Relaxed structures from a DFT study of an O vacancy near the interface of amorphous HfO2 on monolayer MoS2

They can include metastable forms and reference structures, such as a clean host or a free molecule. Learned potentials proposed many of the starting structures, and made any amorphous part.

A reaction's end (H10Hf46Mo16O95S32, charge +2), relaxed in r2SCAN+rVV10:
199
Lattice="12.6898 0 0 0 10.9897 0 0 0 19.6023" pbc="T T T"
S 1.243 1.351 1.531
S 4.405 1.355 1.528
S 7.581 1.355 1.51
S 10.773 1.365 1.549
S 2.821 4.093 1.546
S 5.993 4.092 1.509
S 9.19 4.085 1.52
S 12.358 4.091 1.523
S 1.253 6.846 1.51
S 7.583 6.849 1.489
S 10.773 6.837 1.484
S 4.392 6.86 1.532
S 2.839 9.607 1.514
S 5.988 9.611 1.534
S 9.179 9.631 1.516
S 12.367 9.61 1.493
Mo 9.173 5.937 3.045
Mo 10.777 8.673 3.032
Mo 2.826 0.436 3.089
Mo 5.998 0.443 3.087
Mo 12.35 0.427 3.087
Mo 9.166 0.453 3.081
Mo 1.242 3.181 3.1
Mo 4.418 3.184 3.087
Mo 7.587 3.189 3.065
Mo 10.771 3.198 3.099
Mo 2.83 5.931 3.088
Mo 6.002 5.935 3.056
Mo 12.355 5.934 3.064
Mo 1.253 8.676 3.061
Mo 4.415 8.686 3.085
Mo 7.578 8.677 3.051
S 1.23 1.338 4.631
S 4.412 1.353 4.649
S 7.578 1.367 4.641
S 6.012 4.115 4.622
S 9.165 4.125 4.627
S 12.354 4.126 4.646
S 4.431 6.847 4.629
S 1.248 6.85 4.632
S 7.59 6.853 4.602
S 10.749 6.85 4.593
S 2.825 9.587 4.639
S 6.013 9.591 4.641
S 9.174 9.564 4.567
S 12.35 9.56 4.601
S 10.746 1.354 4.656
S 2.844 4.102 4.657
H 9.21 10.012 6.635
H 0.291 0.33 6.97
H 11.255 7.392 6.978
H 9.014 3.472 7.114
O 2.17 1.722 7.34
O 9.461 10.617 7.348
O 12.184 10.879 7.314
H 6.304 5.425 7.36
O 12.131 7.486 7.374
O 12.07 2.564 7.466
O 6.705 6.291 7.533
Hf 10.598 1.351 7.57
O 3.604 6.615 7.606
O 1.589 4.699 7.651
O 8.955 2.811 7.831
O 5.316 3.854 7.798
O 4.392 9.732 7.756
O 1.951 9.809 7.991
O 5.271 1.06 8.142
Hf 3.296 0.46 8.266
Hf 3.618 4.757 8.293
O 11.046 4.965 8.395
Hf 0.026 9.217 8.443
Hf 1.046 2.89 8.47
O 7.663 8.927 8.464
Hf 6.639 2.601 8.615
Hf 0.102 5.822 8.601
Hf 3.289 8.22 8.62
Hf 6.083 10.148 8.768
O 1.289 7.559 9.044
O 7.576 0.638 9.161
Hf 7.235 6.977 9.251
O 10.487 0.759 9.418
O 9.169 6.46 9.449
O 10.808 8.881 9.41
Hf 9.164 10.04 9.411
O 2.96 3.161 9.546
O 7.506 4.447 9.53
O 5.342 8.076 9.543
H 0.647 1.336 9.607
Hf 9.634 4.436 9.696
O 0.623 4.297 9.982
O 3.043 0.258 10.236
O 3.71 5.553 10.159
O 0.493 9.772 10.33
O 5.979 2.53 10.456
O 12.226 6.582 10.465
O 11.148 3.23 10.638
O 3.083 8.319 10.732
O 5.765 10.619 10.662
O 8.584 2.662 10.945
O 8.507 8.567 10.86
Hf 10.259 7.379 10.985
O 6.509 6.228 11.094
Hf 0.895 7.982 11.216
Hf 1.16 0.536 11.306
Hf 10.338 1.589 11.337
Hf 4.639 6.99 11.312
O 8.915 10.957 11.3
Hf 7.133 1.062 11.383
O 10.284 5.377 11.428
Hf 2.939 4.01 11.461
Hf 6.841 4.159 11.548
Hf 12.228 4.719 11.718
Hf 4.061 10.225 11.775
O 1.55 5.472 11.987
O 1.804 2.317 12.097
O 11.693 8.32 12.145
O 12.057 0.753 12.222
O 4.89 4.255 12.257
O 5.226 8.656 12.451
O 2.107 10.249 12.483
Hf 8.311 9.322 12.776
O 4.553 0.644 12.978
O 6.892 2.431 12.981
O 8.199 4.688 13.003
O 9.338 7.418 12.996
O 1.549 7.912 13.049
O 3.796 6.584 13.146
O 7.124 10.878 13.116
O 9.834 1.719 13.296
O 12.336 3.578 13.394
O 9.992 9.861 13.542
O 12.214 6.155 13.622
O 2.813 4.045 13.673
Hf 1.834 6.099 14.016
Hf 11.1 7.962 14.106
Hf 11.205 0.386 14.183
Hf 1.359 2.623 14.183
O 6.044 5.996 14.18
Hf 8.557 3.038 14.283
Hf 5.078 7.814 14.332
Hf 5.91 0.902 14.414
Hf 8.084 6.304 14.379
O 7.227 8.339 14.367
Hf 1.639 9.474 14.416
Hf 4.675 4.504 14.459
O 12.287 9.619 14.574
O 1.731 0.565 14.664
O 3.586 9.124 14.851
O 4.808 2.515 15.11
O 10.018 6.175 15.13
Hf 11.59 4.797 15.184
O 0.967 4.587 15.331
O 12.473 1.785 15.374
O 1.398 7.56 15.387
O 7.535 1.792 15.497
O 10.204 3.289 15.467
O 7.818 4.547 15.485
O 3.454 5.837 15.482
O 5.75 10.308 15.618
O 10.196 0.569 15.832
O 9.956 8.73 15.877
O 2.287 2.617 16.12
O 12.007 6.616 16.354
O 5.283 7.824 16.356
O 7.884 6.948 16.452
O 5.312 4.52 16.582
Hf 7.122 8.915 16.59
Hf 1.3 0.743 16.735
O 1.661 9.699 16.651
Hf 3.93 9.534 16.858
Hf 11.244 2.119 17.065
Hf 4.266 2.481 17.089
Hf 10.187 7.127 17.111
O 8.112 10.553 17.145
O 11.854 4.131 17.165
O 3.369 0.552 17.289
Hf 1.252 4.014 17.31
Hf 7.227 5.092 17.317
Hf 0.841 7.76 17.258
O 12.093 0.144 17.42
Hf 10.28 10.206 17.375
Hf 7.773 1.572 17.48
Hf 3.829 6.014 17.455
O 3.096 7.939 17.8
O 5.832 1.582 17.897
O 1.637 5.956 17.85
O 11.617 8.472 17.948
O 0.56 2.243 18.023
O 3.279 4.027 18.047
O 7.859 3.454 18.111
O 5.692 9.485 18.121
O 9.765 1.291 18.206
O 9.181 5.679 18.225
O 8.95 8.524 18.232
O 5.702 6.105 18.5
H 5.88 10.356 18.504
H 9.551 4.898 18.654
H 5.874 6.88 19.049
H 8.81 8.356 19.17

A reaction's end (H10Hf46Mo16O95S32, charge +2), relaxed in r2SCAN+rVV10:
199
Lattice="12.6898 0 0 0 10.9897 0 0 0 19.6023" pbc="T T T"
S 1.401 1.438 1.53
S 4.555 1.444 1.536
S 7.722 1.438 1.503
S 10.927 1.445 1.532
S 6.14 4.174 1.521
S 9.339 4.16 1.516
S 12.515 4.168 1.522
S 1.41 6.925 1.515
S 7.726 6.924 1.488
S 10.924 6.908 1.474
S 2.995 9.693 1.519
S 6.14 9.695 1.532
S 9.335 9.707 1.492
S 12.53 9.688 1.48
S 2.981 4.18 1.561
S 4.543 6.95 1.551
Mo 9.322 6.013 3.039
Mo 7.736 8.758 3.042
Mo 10.935 8.753 3.013
Mo 2.977 0.523 3.093
Mo 6.15 0.526 3.088
Mo 9.317 0.529 3.059
Mo 12.504 0.506 3.076
Mo 1.395 3.262 3.105
Mo 4.571 3.268 3.102
Mo 7.739 3.268 3.064
Mo 10.922 3.273 3.091
Mo 2.982 6.016 3.102
Mo 6.154 6.017 3.067
Mo 12.507 6.011 3.061
Mo 1.406 8.759 3.061
Mo 4.571 8.775 3.094
S 9.341 9.646 4.55
S 1.373 1.417 4.636
S 7.737 1.443 4.633
S 10.891 1.419 4.638
S 6.171 4.195 4.632
S 9.32 4.199 4.623
S 12.498 4.203 4.645
S 1.392 6.935 4.636
S 4.586 6.937 4.639
S 7.749 6.938 4.604
S 10.899 6.934 4.578
S 12.502 9.644 4.593
S 2.974 9.675 4.644
S 6.176 9.675 4.642
S 4.565 1.433 4.656
S 2.993 4.185 4.672
H 9.037 10.027 6.66
H 11.377 7.288 6.889
H 9.021 3.377 7.133
H 6.341 5.362 7.337
O 9.207 10.686 7.345
O 12.001 10.671 7.344
O 2.277 1.786 7.392
O 12.063 2.536 7.439
O 12.201 7.396 7.385
Hf 10.72 1.13 7.525
O 6.658 6.255 7.537
O 3.629 6.591 7.501
O 1.631 4.625 7.718
O 4.394 9.613 7.741
O 5.299 3.78 7.786
O 8.943 2.791 7.907
O 1.95 9.667 7.977
Hf 3.231 0.3 8.182
O 5.199 0.994 8.167
Hf 3.644 4.789 8.208
Hf 0.984 2.802 8.43
Hf 12.667 9.2 8.409
O 11.117 4.89 8.453
O 7.615 8.881 8.464
Hf 6.658 2.551 8.608
Hf 0.144 5.787 8.629
Hf 3.29 8.117 8.655
Hf 6.046 10.111 8.773
O 1.324 7.454 9.112
O 7.51 0.616 9.194
Hf 7.206 6.948 9.252
O 10.451 0.691 9.426
O 9.137 6.371 9.415
O 10.743 8.797 9.401
Hf 9.129 9.999 9.402
O 7.447 4.394 9.531
H 0.662 1.269 9.567
O 3.146 3.07 9.65
Hf 9.601 4.351 9.65
O 5.298 7.998 9.569
H 3.924 2.49 9.748
O 0.804 4.171 10.089
O 3.602 5.586 10.079
O 3.024 0.212 10.175
O 0.472 9.729 10.323
O 5.908 2.495 10.438
O 12.188 6.499 10.46
O 11.155 3.171 10.607
O 5.737 10.559 10.673
O 3.068 8.285 10.789
O 8.458 8.506 10.842
O 8.546 2.625 10.927
Hf 10.206 7.316 10.958
O 6.498 6.202 11.097
Hf 0.862 7.919 11.217
Hf 1.116 0.493 11.296
Hf 10.292 1.544 11.309
O 8.858 10.908 11.291
Hf 7.077 1.027 11.382
O 10.235 5.303 11.416
Hf 4.607 6.892 11.356
Hf 2.755 4.085 11.505
Hf 6.776 4.137 11.533
Hf 12.167 4.669 11.704
Hf 4.018 10.153 11.742
O 1.458 5.586 12.001
O 1.768 2.3 12.096
O 11.636 8.261 12.116
O 12.02 0.73 12.214
O 4.795 4.372 12.187
O 5.211 8.605 12.438
O 2.082 10.264 12.49
Hf 8.254 9.291 12.755
O 4.526 0.584 12.947
O 6.813 2.428 12.957
O 8.129 4.673 12.994
O 9.283 7.386 12.985
O 1.476 7.937 13.074
O 7.099 10.87 13.128
O 3.727 6.595 13.208
O 9.777 1.7 13.272
O 12.294 3.574 13.389
O 9.937 9.836 13.521
O 2.726 4.071 13.64
O 12.16 6.153 13.668
Hf 1.744 6.125 14.056
Hf 11.039 7.959 14.082
Hf 11.136 0.374 14.176
Hf 1.302 2.604 14.188
O 5.985 6.005 14.184
Hf 8.501 3.024 14.262
Hf 5.045 7.845 14.342
Hf 5.843 0.884 14.399
Hf 8.035 6.29 14.377
O 7.194 8.329 14.376
Hf 1.58 9.483 14.427
Hf 4.599 4.537 14.454
O 12.229 9.619 14.55
O 1.693 0.561 14.672
O 3.518 9.1 14.867
O 4.74 2.523 15.066
O 9.972 6.184 15.14
Hf 11.528 4.79 15.21
O 0.902 4.571 15.342
O 12.419 1.768 15.362
O 10.148 3.275 15.45
O 1.304 7.568 15.417
O 7.476 1.782 15.472
O 7.775 4.535 15.475
O 3.354 5.792 15.517
O 5.689 10.267 15.588
O 10.136 0.559 15.828
O 9.926 8.726 15.879
O 2.235 2.615 16.111
O 11.957 6.554 16.446
O 5.223 7.804 16.373
O 7.831 6.936 16.454
O 5.26 4.514 16.559
Hf 7.066 8.9 16.601
Hf 1.254 0.735 16.743
O 1.606 9.693 16.671
Hf 3.869 9.518 16.87
Hf 11.193 2.095 17.063
Hf 4.218 2.481 17.059
Hf 10.134 7.125 17.12
O 8.056 10.541 17.129
O 11.797 4.09 17.176
O 3.325 0.547 17.278
Hf 1.199 4.002 17.319
Hf 7.183 5.076 17.31
Hf 0.781 7.745 17.298
O 12.04 0.134 17.412
Hf 10.227 10.195 17.382
Hf 7.729 1.562 17.454
Hf 3.774 5.998 17.471
O 3.035 7.924 17.816
O 5.787 1.574 17.856
O 1.591 5.937 17.883
O 0.522 2.223 18.026
O 3.233 4.005 18.045
O 11.56 8.479 17.963
O 7.822 3.438 18.096
O 5.632 9.494 18.12
O 9.714 1.269 18.205
O 9.128 5.67 18.224
O 8.885 8.521 18.237
O 5.657 6.06 18.503
H 5.817 10.371 18.492
H 9.502 4.895 18.661
H 5.828 6.794 19.106
H 8.74 8.338 19.172

A reaction's end (H10Hf46Mo16O95S32, charge +2), relaxed in r2SCAN+rVV10:
199
Lattice="12.6898 0 0 0 10.9897 0 0 0 19.6023" pbc="T T T"
S 1.348 1.419 1.53
S 4.505 1.426 1.537
S 7.677 1.421 1.512
S 10.873 1.432 1.544
S 9.288 4.149 1.522
S 6.091 4.161 1.521
S 12.461 4.156 1.525
S 1.357 6.909 1.515
S 4.493 6.933 1.55
S 7.678 6.915 1.495
S 10.873 6.898 1.483
S 2.945 9.676 1.52
S 6.092 9.68 1.542
S 9.283 9.697 1.509
S 12.474 9.674 1.487
S 2.928 4.163 1.556
Mo 9.271 6.001 3.046
Mo 10.882 8.74 3.025
Mo 2.925 0.506 3.095
Mo 6.099 0.512 3.093
Mo 9.268 0.518 3.078
Mo 12.453 0.492 3.081
Mo 1.344 3.246 3.102
Mo 4.519 3.252 3.099
Mo 7.687 3.255 3.068
Mo 10.871 3.262 3.097
Mo 2.93 5.999 3.099
Mo 6.102 6.003 3.069
Mo 12.457 5.998 3.067
Mo 1.355 8.743 3.061
Mo 7.685 8.746 3.054
Mo 4.518 8.757 3.096
S 1.322 1.402 4.633
S 7.682 1.433 4.642
S 6.115 4.181 4.632
S 9.267 4.187 4.629
S 12.452 4.186 4.649
S 1.345 6.919 4.636
S 4.531 6.918 4.643
S 7.696 6.922 4.61
S 10.848 6.918 4.585
S 9.289 9.633 4.568
S 12.455 9.63 4.597
S 2.923 9.657 4.644
S 6.12 9.661 4.648
S 4.512 1.42 4.656
S 10.85 1.418 4.654
S 2.941 4.168 4.666
H 9.052 10.075 6.676
H 11.337 7.38 6.874
H 8.949 3.4 7.119
O 2.312 1.782 7.277
H 6.301 5.406 7.332
O 12.177 7.487 7.343
O 11.996 10.754 7.296
O 9.196 10.728 7.374
Hf 10.718 1.192 7.548
O 6.665 6.284 7.527
O 3.624 6.621 7.603
O 1.619 4.746 7.66
O 4.392 9.704 7.746
O 12.015 2.623 7.754
O 5.313 3.836 7.792
O 8.89 2.843 7.917
O 1.952 9.782 7.97
O 5.262 1.038 8.14
Hf 3.284 0.419 8.231
Hf 3.652 4.783 8.309
Hf 12.676 9.276 8.346
Hf 1.162 2.904 8.395
O 10.995 5.053 8.365
O 7.625 8.899 8.485
Hf 6.627 2.581 8.619
Hf 0.092 5.837 8.609
Hf 3.26 8.212 8.622
Hf 6.063 10.136 8.776
O 1.289 7.538 9.079
O 7.517 0.635 9.25
Hf 7.168 6.964 9.256
O 10.448 0.718 9.447
O 9.105 6.471 9.44
O 10.755 8.83 9.404
Hf 9.139 10.018 9.41
O 7.435 4.475 9.545
H 0.668 1.419 9.587
O 2.952 3.195 9.572
Hf 9.542 4.474 9.577
O 5.314 8.067 9.556
H 11.715 2.974 9.75
O 0.523 4.253 9.945
O 3.004 0.267 10.216
O 3.727 5.55 10.187
O 0.432 9.837 10.266
O 5.951 2.539 10.47
O 11.114 3.156 10.496
O 12.221 6.591 10.49
O 3.063 8.349 10.736
O 5.693 10.599 10.668
O 8.481 8.556 10.881
O 8.563 2.679 10.982
Hf 10.23 7.354 10.975
O 6.479 6.234 11.136
Hf 0.848 8.073 11.175
Hf 1.105 0.556 11.268
Hf 4.614 7.015 11.322
O 8.858 10.937 11.325
Hf 7.04 1.036 11.393
Hf 10.205 1.504 11.363
O 10.269 5.305 11.353
Hf 2.976 3.978 11.494
Hf 6.83 4.158 11.568
Hf 12.239 4.757 11.729
Hf 3.996 10.229 11.774
O 1.548 5.39 11.992
O 1.794 2.305 12.1
O 11.644 8.337 12.137
O 12.001 0.776 12.203
O 4.894 4.221 12.304
O 2.019 10.231 12.446
O 5.181 8.672 12.471
Hf 8.277 9.294 12.792
O 4.522 0.648 12.974
O 6.862 2.41 13.003
O 8.184 4.674 13.025
O 9.312 7.386 12.998
O 1.503 7.884 13.014
O 3.766 6.577 13.145
O 7.076 10.846 13.123
O 9.781 1.683 13.319
O 12.286 3.551 13.356
O 12.164 6.125 13.565
O 9.961 9.843 13.55
O 2.81 4.013 13.699
Hf 1.829 6.085 14
Hf 11.07 7.944 14.102
Hf 11.186 0.367 14.188
Hf 1.328 2.607 14.171
O 6.009 5.985 14.197
Hf 8.51 3.017 14.302
Hf 5.049 7.805 14.339
Hf 5.877 0.879 14.427
Hf 8.047 6.286 14.39
O 7.195 8.319 14.378
Hf 1.607 9.45 14.393
Hf 4.663 4.475 14.489
O 1.69 0.547 14.649
O 12.258 9.599 14.574
O 3.554 9.125 14.842
O 4.781 2.485 15.138
O 9.977 6.143 15.131
Hf 11.551 4.777 15.155
O 0.927 4.572 15.299
O 12.438 1.776 15.364
O 1.391 7.545 15.361
O 7.497 1.767 15.522
O 10.171 3.271 15.46
O 7.766 4.524 15.497
O 3.427 5.818 15.485
O 5.717 10.288 15.634
O 10.168 0.548 15.83
O 9.914 8.712 15.878
O 2.249 2.599 16.113
O 11.974 6.645 16.274
O 5.242 7.811 16.36
O 7.85 6.928 16.463
O 5.276 4.499 16.604
Hf 7.087 8.895 16.61
O 1.628 9.683 16.634
Hf 1.262 0.728 16.724
Hf 3.892 9.519 16.859
Hf 11.207 2.11 17.059
Hf 4.225 2.461 17.108
O 11.815 4.139 17.141
Hf 10.16 7.108 17.102
Hf 0.809 7.752 17.232
O 8.079 10.533 17.16
O 3.327 0.536 17.294
Hf 1.211 4.003 17.288
Hf 7.198 5.076 17.336
O 12.063 0.127 17.41
Hf 10.247 10.19 17.379
Hf 7.733 1.551 17.506
Hf 3.79 5.998 17.458
O 1.587 5.946 17.826
O 3.054 7.923 17.796
O 5.791 1.573 17.922
O 11.593 8.444 17.94
O 0.51 2.237 18.005
O 3.226 4.015 18.044
O 7.838 3.436 18.12
O 5.651 9.452 18.134
O 9.738 1.272 18.204
O 9.156 5.666 18.226
O 8.928 8.505 18.238
O 5.666 6.09 18.502
H 5.84 10.307 18.549
H 9.527 4.893 18.668
H 5.829 6.851 19.073
H 8.795 8.312 19.173

A reaction's end (H10Hf46Mo16O95S32, charge +2), relaxed in r2SCAN+rVV10:
199
Lattice="12.6898 0 0 0 10.9897 0 0 0 19.6023" pbc="T T T"
S 1.436 1.483 1.528
S 4.593 1.49 1.53
S 7.757 1.482 1.504
S 10.963 1.488 1.531
S 6.178 4.219 1.52
S 9.373 4.199 1.516
S 12.547 4.21 1.517
S 1.444 6.968 1.505
S 4.581 6.992 1.548
S 7.757 6.967 1.488
S 10.956 6.95 1.466
S 3.033 9.737 1.51
S 6.179 9.744 1.531
S 12.564 9.736 1.475
S 9.369 9.751 1.485
S 3.015 4.226 1.554
Mo 9.357 6.056 3.034
Mo 7.773 8.803 3.041
Mo 10.968 8.796 3.006
Mo 3.015 0.57 3.086
Mo 6.184 0.573 3.088
Mo 9.353 0.572 3.057
Mo 12.541 0.552 3.078
Mo 1.43 3.308 3.1
Mo 4.605 3.312 3.096
Mo 7.774 3.31 3.065
Mo 10.957 3.314 3.091
Mo 3.014 6.062 3.095
Mo 6.188 6.061 3.068
Mo 12.54 6.055 3.053
Mo 1.442 8.802 3.051
Mo 4.607 8.817 3.085
S 9.38 9.689 4.55
S 1.418 1.466 4.639
S 7.774 1.486 4.632
S 10.925 1.462 4.64
S 6.203 4.237 4.633
S 9.356 4.244 4.623
S 12.534 4.249 4.64
S 1.422 6.982 4.63
S 4.615 6.98 4.638
S 7.786 6.981 4.602
S 10.932 6.977 4.568
S 3.016 9.72 4.626
S 6.208 9.72 4.641
S 12.538 9.684 4.583
S 4.596 1.481 4.652
S 3.027 4.23 4.664
H 9.022 10.094 6.663
H 9.101 3.41 7.146
H 11.172 7.101 7.057
H 1.947 10.199 7.098
H 6.341 5.38 7.295
O 11.947 10.657 7.311
O 12.1 2.53 7.427
O 12.049 7.304 7.408
O 9.175 10.741 7.364
O 6.671 6.258 7.523
O 1.707 9.343 7.483
Hf 10.728 1.154 7.557
O 2.281 1.48 7.569
O 3.656 6.681 7.639
O 1.666 4.633 7.697
O 5.58 1.078 7.914
O 8.991 2.814 7.91
O 5.282 3.755 7.878
O 4.062 10.097 8.23
Hf 3.649 4.838 8.291
Hf 1.039 2.789 8.418
O 11.083 4.912 8.45
Hf 12.478 9.129 8.355
O 7.591 8.883 8.456
Hf 6.815 2.617 8.608
Hf 3.17 8.299 8.616
Hf 0.147 5.752 8.675
Hf 6.013 10.13 8.744
Hf 3.75 1.224 8.772
O 1.257 7.515 9.095
O 7.538 0.559 9.285
Hf 7.195 6.945 9.252
O 10.438 0.682 9.45
O 9.135 6.411 9.43
O 10.687 8.781 9.401
Hf 9.074 10.015 9.421
O 7.474 4.451 9.541
O 5.295 8.066 9.491
O 3.066 3.044 9.564
H 0.475 1.435 9.67
Hf 9.623 4.388 9.681
O 0.667 4.178 10.005
O 3.615 5.505 10.188
O 0.451 9.805 10.177
O 2.948 0.365 10.397
O 5.914 2.464 10.375
O 12.213 6.53 10.513
O 5.575 10.687 10.609
O 11.1 3.181 10.66
O 3.025 8.356 10.714
O 8.499 2.607 10.892
O 8.413 8.5 10.857
Hf 10.196 7.321 10.981
O 6.413 6.181 11.076
Hf 0.812 8.053 11.195
Hf 1.042 0.514 11.281
Hf 10.267 1.538 11.33
Hf 4.569 7.007 11.261
O 8.857 10.887 11.343
Hf 7.066 1.001 11.374
O 10.239 5.33 11.427
Hf 2.867 3.96 11.515
Hf 6.767 4.11 11.54
Hf 12.183 4.655 11.731
Hf 3.939 10.203 11.818
O 1.479 5.363 12.037
O 1.709 2.286 12.111
O 11.615 8.331 12.121
O 11.959 0.704 12.242
O 4.834 4.146 12.27
O 5.161 8.629 12.434
O 1.932 10.149 12.442
Hf 8.233 9.264 12.772
O 6.825 2.371 12.962
O 8.124 4.636 12.988
O 9.273 7.365 12.99
O 1.473 7.838 13.026
O 4.408 0.588 13.059
O 3.733 6.533 13.082
O 6.992 10.794 13.077
O 9.74 1.669 13.29
O 12.25 3.531 13.417
O 12.131 6.116 13.623
O 9.898 9.806 13.574
O 2.766 3.976 13.693
Hf 1.773 6.049 14.013
Hf 11.023 7.919 14.103
Hf 11.109 0.337 14.192
Hf 1.28 2.566 14.191
O 5.979 5.938 14.159
Hf 8.485 2.989 14.283
Hf 4.997 7.744 14.305
Hf 5.84 0.84 14.417
Hf 8.014 6.255 14.376
O 7.149 8.282 14.361
Hf 1.55 9.411 14.406
Hf 4.628 4.436 14.461
O 12.205 9.572 14.571
O 1.655 0.503 14.653
O 3.51 9.071 14.818
O 4.756 2.458 15.125
O 9.946 6.129 15.134
Hf 11.519 4.749 15.185
O 0.904 4.538 15.33
O 12.398 1.724 15.378
O 3.413 5.819 15.446
O 1.311 7.51 15.377
O 7.47 1.732 15.489
O 10.129 3.24 15.466
O 7.737 4.499 15.475
O 5.676 10.262 15.632
O 10.113 0.526 15.85
O 9.897 8.678 15.887
O 2.213 2.555 16.118
O 5.204 7.771 16.33
O 11.941 6.551 16.373
O 7.81 6.896 16.449
O 5.243 4.476 16.575
Hf 7.042 8.855 16.591
O 1.595 9.641 16.641
Hf 1.227 0.683 16.729
Hf 3.858 9.478 16.838
Hf 11.174 2.062 17.074
Hf 4.197 2.416 17.093
Hf 10.124 7.078 17.117
O 8.037 10.489 17.147
O 11.786 4.07 17.164
O 3.302 0.493 17.285
Hf 1.181 3.954 17.31
Hf 7.162 5.04 17.316
Hf 0.773 7.704 17.258
O 12.023 0.084 17.416
Hf 3.763 5.963 17.434
Hf 10.209 10.152 17.397
Hf 7.713 1.512 17.476
O 1.577 5.9 17.838
O 3.027 7.883 17.785
O 5.774 1.538 17.898
O 0.491 2.18 18.022
O 3.211 3.972 18.031
O 11.558 8.421 17.955
O 7.815 3.399 18.089
O 5.611 9.394 18.125
O 9.7 1.223 18.223
O 9.107 5.636 18.227
O 8.888 8.473 18.248
O 5.63 6.054 18.488
H 5.808 10.245 18.544
H 9.475 4.857 18.661
H 5.787 6.821 19.053
H 8.739 8.259 19.176
